Calculated properties

a-HfO2 at 6.7 OH nm⁻² with surface-bound O-Ru(C6H6)(chd·H)* from the Ru(C6H6)(chd) + O-H* step that moves H onto chd, reaction Ru(C6H6)(chd·H)* + H2 → RuH(C6H6)(chd·H)* + H* (with that H on an atom that held the fragment), cell footprint 1.19 nm² | rev-vdW-DF2//r²SCAN+rVV10 (remark: not checked against measurements; a barrierless path may exist; a lower path may exist; one patch of a glass that a learned potential made) | energy barrier with respect to the adsorbed state: 1.83 eV | energy of the transition state with respect to the separated reactants: 1.69 eV
amorphous SiO2 with 4.1 OH/nm², reaction C7H5O2* + H* → PhCOOH at a full inhibitor layer of benzoic acid (bound by PhCOOH + OH* → C7H5O2* + H2O; 3.4 per nm²), cell footprint 1.45 nm² | HSE06-D3(BJ)//r²SCAN+rVV10 (remark: r2SCAN+rVV10 missed its lab check on layers' densities and losses; an unconfirmed saddle; one patch of a glass that a learned potential made; the slab has a lower form) | ΔE‡: 0.97 eV | highest barrier measured from an on-path minimum: 1.04 eV
bare cubic TaN(100), distorted, reaction [C5H4N]* + MoCl5 → Cl* + [C5H4N]MoCl4* at a full inhibitor layer of pyridine (bound by pyridine → C5H4N* + ½ H2; 5.2 per nm²), 1.54 nm² cell | r²SCAN+rVV10 (remark: not checked against measurements; a structure isn't fully relaxed; from a constrained structure, not a true saddle; the adsorbed precursor is ionized, so this holds only at about one per cell; the ideal slab's distortion is peculiar to this cell; the reference layer relaxed to a lower form) | energy barrier with respect to the adsorbed state: 4.95 eV
bare W(110), reaction C4H4N* + H2 → pyrrole + H* at a full inhibitor layer of pyrrole (bound by pyrrole → C4H4N* + ½ H2; 4.7 per nm²), 1.48 nm² cell | RPBE//r²SCAN+rVV10 (remark: r2SCAN+rVV10 missed its lab check on layers' densities and losses; a barrierless path may exist; a lower path may exist; the saddle may be that of another motion) | energy barrier with respect to the adsorbed state: 1.49 eV | energy of the transition state with respect to the separated reactants: 1.75 eV
Si0.5Ge0.5(100)(2×1) at 1 ML H coverage (one H on each dimer atom), reaction Si-H* + Ru(dmbd)(CO)3 → Si-Ru(CO)3(dmbd·H)* (Ru(dmbd)(CO)3 = tricarbonyl(2,3-dimethylbutadiene)ruthenium), cell footprint 1.22 nm² | ωB97M-V//r²SCAN+rVV10 (remark: r2SCAN+rVV10 missed its lab check on barriers; one random arrangement of the alloy; the saddle may be that of another motion) | energy barrier with respect to the adsorbed state: 1.56 eV | energy of the transition state with respect to the separated reactants: 0.86 eV
pristine TiN(100), reaction [C6H6N]* + W(CO)6 → [C6H6N]W(CO)5* + CO at a full inhibitor layer of aniline (bound by aniline → C6H6N* + ½ H2; 4.5 per nm²), cell footprint 1.78 nm² | rev-vdW-DF2//r²SCAN+rVV10 (remark: not checked against measurements; from a constrained structure, not a true saddle; its electronic state is in doubt) | energy barrier with respect to the adsorbed state: 5.69 eV
bare Co(0001) slab, reaction C2H5O* → C2H4O + H* at a full inhibitor layer of ethanol (bound by EtOH → C2H5O* + ½ H2; 5.4 per nm²), cell footprint 1.47 nm² | RPBE//r²SCAN+rVV10 (remark: r2SCAN+rVV10 missed its lab check on layers' densities and losses) | ΔE‡: 1.14 eV | energy change of reaction, with the products still adsorbed: 0.88 eV | reaction energy including product desorption: -0.15 eV | ΔE_des (gaseous product): -1.03 eV
amorphous MoO3 with 4.1 OH per nm² (a model of molybdenum's native oxide), carrying the product of O-H* + Mo(NtBu)2(NMe2)2 → O-Mo(NtBu)2(NMe2)* + HNMe2, reaction Mo(NtBu)2(NMe2)* + H2 → MoH(NtBu)2* + HNMe2, cell footprint 1.46 nm² | r²SCAN+rVV10 (remark: not checked against measurements; from a constrained structure, not a true saddle; one patch of a glass that a learned potential made) | energy barrier with respect to the adsorbed state: 1.03 eV | energy of the transition state with respect to the separated reactants: 0.93 eV
bare Ru(0001) slab, reaction [C4H10O3Si]H* + RuO4 → [C4H10O3Si]ORuO2(OH)* at a full inhibitor layer of butyltrihydroxysilane (bound by Si(nBu)(OH)3 → SiC4H11O3* + ½ H2; 5.1 per nm²), cell footprint 1.57 nm² | rev-vdW-DF2//r²SCAN+rVV10 (remark: not checked against measurements; the adsorbed precursor is ionized, so this holds only at about one per cell) | energy barrier with respect to the adsorbed state: 1.42 eV
amorphous WO3 with 4.1 × 10¹⁴ OH/cm² (model of W native oxide), reaction Ru(chd)(CO)3 → Ru(chd)(CO)2* + CO (Ru(chd)(CO)3 = tricarbonyl(1,3-cyclohexadiene)ruthenium), cell footprint 1.46 nm² | rev-vdW-DF2//r²SCAN+rVV10 (remark: r2SCAN+rVV10 missed its lab check on barriers; a lower path may exist; one patch of a glass that a learned potential made) | energy barrier with respect to the adsorbed state: 1.69 eV | energy of the transition state with respect to the separated reactants: 1.05 eV
amorphous Si2N2O surface model with NH2, OH and NH groups at respective areal densities of 1.7, 3.4 and 3.4 nm⁻², reaction N-H* + Ru(PhEt)(Et-chd) → N-Ru(PhEt)(Et-chd·H)* (Ru(PhEt)(Et-chd) = (1-ethyl-1,4-cyclohexadiene)(ethylbenzene)ruthenium), cell footprint 1.18 nm² | optB88-vdW//r²SCAN+rVV10 (remark: r2SCAN+rVV10 missed its lab check on barriers; a lower path may exist; its edge-sharing tetrahedra may be unusually reactive; one patch of a glass that a learned potential made; the slab has a lower form) | energy barrier with respect to the adsorbed state: 1.73 eV | energy of the transition state with respect to the separated reactants: 0.56 eV
pristine NiAl(110), reaction MoOCl4 → MoCl4* + O*, cell footprint 0.92 nm² | RPBE//r²SCAN+rVV10 (remark: r2SCAN+rVV10 missed its lab check on barriers; a higher saddle may lie on the way) | energy barrier with respect to the adsorbed state: 0.49 eV | energy of the transition state with respect to the separated reactants: -0.70 eV
dimerized Si(100)-(2×1) surface saturated with one Cl atom per dimer atom, reaction Ru(PhEt)(Et-chd) → Ru(PhEt)* + Et-chd (Ru(PhEt)(Et-chd) = (1-ethyl-1,4-cyclohexadiene)(ethylbenzene)ruthenium), cell footprint 1.18 nm² | r²SCAN+rVV10 (remark: this method missed its lab check on barriers; a lower path may exist; a spin crossing wasn't calculated; an electron probably moves on adsorption; crowded by its periodic images) | energy barrier with respect to the adsorbed state: 1.86 eV
β-Si3N4(0001) with 6.0 Si-H and 6.0 NH per nm², reaction N-H* + HfCp(NMe2)3 → N-Hf(C5H5)(NMe2)2* + HNMe2 (HfCp(NMe2)3 = (cyclopentadienyl)tris(dimethylamido)hafnium), 1.50 nm² cell | r²SCAN+rVV10 (remark: this method missed its lab check on barriers) | energy barrier with respect to the adsorbed state: 1.51 eV | energy of the transition state with respect to the separated reactants: 0.74 eV
bare Mo(110) slab, reaction CoCp2 → Co(C5H5)* + C5H5* (CoCp2 = bis(cyclopentadienyl)cobalt), cell footprint 1.12 nm² | optB88-vdW//r²SCAN+rVV10 (remark: r2SCAN+rVV10 missed its lab check on barriers; crowded by its periodic images; from a constrained structure, not a true saddle; the adsorbed molecule has a nearly broken bond) | energy barrier with respect to the adsorbed state: 1.15 eV
amorphous Ta2O5 with 4.7 OH/nm², reaction MoCp2H2 → MoH(C5H5)2* + H* (MoCp2H2 = bis(cyclopentadienyl)dihydridomolybdenum), cell footprint 1.27 nm² | rev-vdW-DF2//r²SCAN+rVV10 (remark: r2SCAN+rVV10 missed its lab check on barriers; one patch of a glass that a learned potential made; the slab has a lower form) | energy barrier with respect to the adsorbed state: 1.73 eV | energy of the transition state with respect to the separated reactants: 0.61 eV